Simulation summary

r²SCAN predicts that a neutral Fe-on-Ni antisite defect (Fe_Ni) (next to 8 Fe and 4 Ni) in Ni₃Fe₅ (Cmmm, #65) (Ni-rich limit, 32-atom supercell) (remark: doubtful: it relaxed to a cell whose proportions differ from the given one's by over 8%) has a formation energy of 0.47 eV. r²SCAN gives GaAl3P3As (Cm) a lattice constant a of 12.95 Å, a lattice constant b of 3.904 Å and a lattice constant c of 6.763 Å. GGA-PBEsol predicts that Cs substituting for Ba in BaMgSiS4 (P21/m) (1 in 4) has a substitution energy of 2.75 eV. r²SCAN predicts that HgAg₂SiS₄ (Pmn2₁, #31) has a hole mass (harmonic mean over directions) of 0.867 m_e. r²SCAN gives Pt₂TaHfSi₂ (Pmn2₁, #31) a formation energy of -0.95 eV per atom. HSEsol gives Zn substituting for Ga in SrMgPd2Ga (I-4m2) (1 in 5) a density of states within about 0.4 eV of the Fermi level of 0.372 states/eV per atom. HSE predicts that a neutral S-on-Bi antisite defect (S_Bi) (3-fold site) in a sheet of Bi₂Sb₂S₃Se₃ (30 atoms per supercell) (remark: doubtful) has an electron affinity of 4.91 eV. r²SCAN+D3(BJ) predicts that a (001)-oriented surface of InLiSi₂O₆ clinopyroxene (7.6 Å slab) has a theoretical band gap of 2.27 eV. HISS predicts that a two-dimensional (2D) nanosheet of SnGeS₂Se₂ (P2₁/m, #11) (4L) has a theoretical band gap of 1.32 eV. r²SCAN+rVV10 gives a (110)-oriented surface of Mn₅MoV₄ (P4/mmm, #123) (6.0 Å slab) (remark: doubtful) a density of states within about 0.2 eV of the Fermi level of 0.896 states/eV per atom, a spin polarisation near the Fermi level of -11.63 % and a largest spin moment on one atom of 3.222 μB. HSE predicts that a (111)-oriented surface of ThS₂ (Fm-3m, #225) (11.4 Å slab) has a theoretical band gap of 3.47 eV. HSE03 gives a (10-10)-oriented surface of Sn₃PtRu₂Mg₃ (P-62m, #189) (19.4 Å slab) (remark: doubtful: it includes the strain energy of another functional's geometry) a surface energy of 1.13 J/m². vdW-DF-cx predicts that Mg6TeSe5 (C2/m) (remark: doubtful) has a mean electron effective mass of 0.28 electron masses. r²SCAN predicts that a (110)-oriented surface of ordered Hf₀.₇₅Zr₀.₂₅Fe (P4/mmm, #123) (6.6 Å slab) has a mean distance to the nearest neighbour of 2.691 Å, a distance between the film's outermost nuclei of 4.811 Å and a shortest distance between two atoms of 2.667 Å. GGA-PBEsol predicts that CuMgBa (P4/nmm, #129) has a lowest optical phonon at the zone centre (negative if imaginary) of 50.05 cm⁻¹. HSE predicts that a (100)-oriented surface of Zr₃Mg (Pmmn, #59) (10.3 Å slab) (remark: doubtful: it includes the strain energy of another functional's geometry) has a surface energy of 1.56 J/m².